Within r2SCAN+U+rVV10, Cs2PbCrBr6 (I4/mmm) is found to have a Cs 5p orbital occupancy per atom of 6.0, a centre of gravity of the occupied Cs 5p states with respect to the top of the valence band of -8.90 eV, a Pb 6s orbital occupancy per atom of 1.9, a centre of gravity of the occupied Pb 6s states with respect to the top of the valence band of -8.22 eV, a Pb 6p orbital occupancy per atom of 1.4 and a Cr 3d orbital occupancy per atom of 4.6.
As2SO6 (P21212) was studied in hybrid DFT (HSE06), where its theoretical electronic band gap equals 5.8 eV.
mullite-type SmMn2O5 was studied in r2SCAN+U shifted to the HSE06 gap (remark: 4f levels left out), where its optical absorption edge at 1 μm⁻¹ (direct transitions only) equals 3.36 eV, its theoretical excess of the optical onset over the energy gap equals 0.26 eV, its optical absorption edge at 10 μm⁻¹ (direct transitions only) equals 3.66 eV, its linear absorption coefficient (direct transitions, 589 nm) equals 0.00 per μm and its ideal solar cell efficiency η (thickness L = 0.5 μm, direct absorption) equals 2.1 %.
Ba2Sn3Sb6 (Pnma) was studied in r2SCAN+rVV10, where its C11 equals 66.4 GPa, its C12 equals 24.1 GPa, its C13 equals 15.8 GPa, its C22 equals 77.9 GPa, its C23 equals 23.5 GPa and its C33 equals 44.0 GPa.
Mg5Pd3 (I4/mcm) was studied in DFT (r2SCAN), where its theoretical electronic band gap equals 0.0 eV.
Within r2SCAN+U, SrMn3O6 (Cc) is found to have a C44 of 58.1 GPa, a C55 of 55.6 GPa, a C66 of 28.6 GPa, a C15 of 14.0 GPa, a C25 of -2.6 GPa and a C35 of -0.7 GPa.
Within DFT (r2SCAN), Sr4RhGa3 (Pmm2) is found to have a minimum Rh–Ga interatomic distance of 2.47 angstrom, a nearest-neighbour Ga–Ga distance of 2.58 angstrom, a minimum Sr–Rh interatomic distance of 3.15 angstrom and a minimum Sr–Ga interatomic distance of 3.24 angstrom.
Within DFT (r2SCAN), NpRhIr2B2 (Cmmm) is found to have a cell volume per atom of 13 Å^3/atom.
Li5NAt2 (Immm) was studied in hybrid DFT (HSE06), where its theoretical electronic band gap equals 2.8 eV.
La2Pt4InSb3 (P-4m2) was studied in DFT (r2SCAN), where its La 5d orbital occupancy per atom equals 2.1, its centre of gravity of the occupied La 5d states with respect to the Fermi energy equals -2.58 eV, its La 4f orbital occupancy per atom equals 0.2, its centre of gravity of the occupied La 4f states with respect to the Fermi energy equals -1.87 eV, its Pt 5d orbital occupancy per atom equals 9.1 and its centre of gravity of the occupied Pt 5d states with respect to the Fermi energy equals -3.64 eV.
(C4H6O2N2)(C2H2O4)·2H2O (P-1) was studied in r2SCAN+rVV10, where its energy offset between the first and second valence bands equals 0.12 eV.
Within DFT (r2SCAN), CaMgZn (Pnma) is found to have a cell volume per atom of 25 Å^3/atom.